Computed values

With r2SCAN+rVV10 with HSE06 band edges, we obtain for the I41/amd Sn(100)/Fd-3m ZnAl2O4(111) interface (remark: this method failed a lab check: a barrier's change between two metals on one substrate) a Schottky barrier height for electrons of 2.42 eV and a Schottky barrier height for holes of 3.62 eV. Calculations on the interface of β-Ga1.25Al0.75O3 with β-Ga1.5Al0.5O3 (substrate: β-Ga2O3(001)) with a dielectric-dependent hybrid+SOC (remark: this method failed a lab check: barrier for holes) yield a VBO (first layer − the second layer) of -0.094 eV. With r2SCAN+rVV10, we obtain for Pnma CaZrO3(100) deposited on P42/mnm RuO2(100) (remark: this method missed its lab check) a film's through-thickness static dielectric constant κ of 27.8. With r2SCAN+rVV10, we obtain for Au(001) on Mo2N(101) (anti-anatase structure) an ideal work of separation (W_sep) of 2.88 J m⁻², a work of adhesion (limited to the metal's work of cohesion) of 2.79 J m⁻², an angle of contact of 0 deg and an interlayer distance at the interface of 1.68 Å. With r2SCAN meta-GGA, we obtain for the Pt5Ga3/CdZnTe2(110) interface a specific interfacial energy of 0.84 J m⁻². Calculations on the YSb/β-Ga2O3(100) interface with r2SCAN meta-GGA yield a specific interfacial energy of -1.60 J m⁻². Calculations on Mn3Fe on amorphous HfO2 with r2SCAN meta-GGA (remark: a learned potential made the glass) yield a vacuum work function of the separated metal slab of 4.313 eV and a work of separation W_sep without relaxation of 2.898 J m⁻². Calculations on β-Al0.5In0.5GaO3/β-Al0.25Ga1.75O3 on β-Al0.25Ga1.75O3(010) with a dielectric-dependent hybrid+SOC (remark: this method failed a lab check: barrier for holes) yield a VBO (first layer − the second layer) of 0.227 eV. Calculations on the F-43m ZnTe(110)/F-43m InP(110) heterojunction with r2SCAN+rVV10 (remark: this method missed its lab check) yield a CBO (film − the substrate) of 0.89 eV. With r2SCAN+rVV10, we obtain for P6/mmm YCu5(10-10) deposited on Cmc21 WP2(010) a separation work of 2.83 J m⁻², a shortest interatomic distance across the interface of 2.10 Å and a CPD of -1.64 eV. Calculations on the interface of Al0.25In0.75P with Al0.125In0.875P (substrate: InP(001)) with HSE06+SOC yield a CBO (second layer − the first layer) of -0.163 eV, a VBO (first layer − the second layer) of -0.023 eV, a theoretical Eg(first layer) of 1.759 eV and a theoretical Eg(second layer) of 1.573 eV. With r2SCAN+rVV10 with HSE06 band edges, we obtain for the P4/mmm TiAl(110)/P21/c ZrO2(111) interface (remark: this method failed a lab check: a barrier's change between two metals on one substrate) a Schottky barrier height for electrons of 1.06 eV and a Schottky barrier height for holes of 4.14 eV. Calculations on the a-HfSiO4/MoZn interface with r2SCAN meta-GGA (remark: a learned potential made the glass) yield a vacuum work function of the separated metal slab of 4.022 eV and a work of separation W_sep without relaxation of 0.673 J m⁻². With r2SCAN with HSE06 band edges, we obtain for the Pd3B/c-BN(110) interface (remark: this method failed its lab check) a Schottky barrier height for electrons of 2.51 eV and a Schottky barrier height for holes of 3.27 eV. With r2SCAN+rVV10, we obtain for I4/mmm TiAl3(001) deposited on P42/mnm MnO2(100) a shortest interatomic distance across the interface of 1.78 Å. With r2SCAN meta-GGA, we obtain for PdIn on AlGaAs2(001) a specific interfacial energy of 0.90 J m⁻². With r2SCAN+rVV10, we obtain for Fm-3m Co2MnAl(100) deposited on Pmc21 InGaN2(100) [wurtzite (11-20)] a shortest interatomic distance across the interface of 1.91 Å and an interfacial dipole shift of -0.67 eV. With r2SCAN+rVV10, we obtain for P-421m BaTe3(100) deposited on R-3m Sr3P2O8(0001) a separation work of 0.21 J m⁻², a shortest interatomic distance across the interface of 3.14 Å and an interfacial dipole shift of 0.63 eV. Calculations on P-421m BaSe3(001) deposited on Ia-3 In2O3(100) with r2SCAN+rVV10 yield a separation work of 1.08 J m⁻², a shortest interatomic distance across the interface of 2.35 Å and an interfacial dipole shift of -0.39 eV. With r2SCAN+rVV10, we obtain for Pm-3m HfIr3(110) deposited on P-62m CaP(10-10) a shortest interatomic distance across the interface of 2.30 Å and an interfacial dipole shift of 1.86 eV. Calculations on the F-43m AlP(100)/I4/mcm Ba3TiS5(001) heterojunction with r2SCAN+rVV10 with HSE06 band edges yield a VBO (film − the substrate) of -0.29 eV and a CBO (film − the substrate) of -0.23 eV. With r2SCAN+rVV10 with HSE06 band edges, we obtain for the Fm-3m K2S(111)/Pnma PbCl2(001) heterojunction a VBO (film − the substrate) of 1.92 eV. Calculations on the a-ZrO2/crystalline Mo3NbN4 interface, interfacial oxygen 2 nm⁻² with r2SCAN meta-GGA (remark: a learned potential made the glass; this method failed its lab check) yield an effective workfunction Φ_eff of 4.173 eV. Calculations on I-42d AgInS2(103) deposited on I-42d AgInSe2(103), coincidence cell 3 with r2SCAN+rVV10 yield a separation work of 1.31 J m⁻², a shortest interatomic distance across the interface of 2.50 Å and a potential step due to the interface dipole of 0.50 eV. Calculations on the Pbcn MgTe2O5(010)/C2/c SrGeO3(11-1) heterojunction with r2SCAN+rVV10 with HSE06 band edges yield a VBO (film − the substrate) of 1.47 eV and a CBO (film − the substrate) of -0.53 eV. Calculations on I4/m Nb5Se4(100) on I-42d CuInS2(101) with r2SCAN+rVV10 (remark: this method failed a lab check: work of separation) yield a separation work of 0.69 J m⁻². With r2SCAN+rVV10, we obtain for the SnO2(100) (rutile structure)/Ag(111) interface (remark: this method failed a lab check: a work of adhesion's change between two substrates) an ideal work of separation (W_sep) of 0.99 J m⁻², a work of adhesion (limited to the metal's work of cohesion) of 0.99 J m⁻² and an angle of contact of 102 deg. Calculations on Fm-3m Na2S(110) on F-43m ScPdSb(110) with r2SCAN+rVV10 with HSE06 band edges yield a VBO (film − the substrate) of -2.87 eV and a CBO (film − the substrate) of 0.32 eV. Calculations on the ZnO(10−10) (wurtzite structure)/Os(0001) interface with r2SCAN+rVV10 (remark: this method failed a lab check: a work of adhesion's change between two substrates) yield an ideal work of separation (W_sep) of 1.85 J m⁻², a work of adhesion (limited to the metal's work of cohesion) of 1.85 J m⁻² and an angle of contact of 120 deg. With r2SCAN+rVV10, we obtain for R-3 Mo3Te4(11-20) deposited on I41/amd YSi2(001) a separation work of 0.93 J m⁻², a shortest interatomic distance across the interface of 2.59 Å and a CPD of 0.67 eV. With HSE06 hybrid DFT, we obtain for the I-42d ZnSnP2(100)/P-4m2 Si3Ge(110) [diamond structure (100)] heterojunction (remark: not checked against measurements) a VBO (film − the substrate) of -0.77 eV and a CBO (film − the substrate) of 0.12 eV. With r2SCAN+rVV10, we obtain for I4/mmm VNi3(101) deposited on P4/mbm Mo3B2(100) a separation work of 6.15 J m⁻², a shortest interatomic distance across the interface of 2.03 Å and a CPD of -0.15 eV.